Computed values

At the DFT (r2SCAN) level, Sr2RuAlS6 [Fm-3m, cubic] shows a density of electronic states g(E) within roughly 0.2 eV on either side of the Fermi level of 0.929 states/eV per atom.
According to hybrid DFT (HSE06), La4Co4AlGa [C2, monoclinic] (remark: doubtful: it relaxed to a cell whose proportions differ from the given one's by over 8%) has a density of electronic states g(E) within roughly 0.2 eV on either side of the Fermi level of 0.456 states/eV per atom.
At the rVV10 level, Au2ClF3 [C2, monoclinic] ([001]–[010] shear strain: +1.8%) shows a density of electronic states g(E) within roughly 0.2 eV on either side of the Fermi level of 0.401 states/eV per atom, an E_strain of 0.005 meV per atom and a shear component of the stress tensor of 0.039 GPa.
According to DFT (PBEsol), TiMn4Mo [F-43m, cubic] (remark: doubtful: the average over energy may be far from the value at the Fermi level itself, and can even change the other way) has a density of electronic states g(E) within roughly 0.2 eV on either side of the Fermi level of 1.599 states/eV per atom.